According to PBEsol+DMFT, intermetallic Cr5Rh in P4/mmm, tetragonal has a largest lasting magnetic moment of any d shell in the paramagnetic regime of 0.611 Bohr magnetons, a largest instantaneous d-electron local moment of 2.110 Bohr magnetons and a ratio of the quasiparticle effective mass to the band mass of 1.450.
Measurements on Sn (I41/amd) find a mean surface energy of 0.685 J/m² (at the melting point). According to PBEsol, the (110) Sn surface in Pa-3, cubic (film thickness 4.2 Å) (remark: doubtful: the cells may differ in a second way, such as a distortion that only some of them made, so their differences needn't come from the stated change) has a specific surface energy of 0.5 J/m².
According to AM05, Na3AsS4 in Pmn21, orthorhombic has an enthalpy of formation of -0.7 eV atom⁻¹.
At the r²SCAN+rVV10 level, the (100) surface of Al5P4Sb in I-4 (4.4 Å film) shows an electron affinity (EA) of 4.9 eV.